compound & symmetry & functional & shear modulus [GPa] & modulus of elasticity in tension [GPa] \\
\hline
IrSrP & P2₁3 & r2SCAN & 35 & 96 \\
SnGa₄Sb₂Te & I4̄ & r2SCAN+rVV10 & 31 & 76 \\
Cd3Te2S & Cmc21 & r2SCAN+rVV10 & 14 & 39 \\
Hf₂ScC₃ & P3̄m1 & r2SCAN & 147 & 358 \\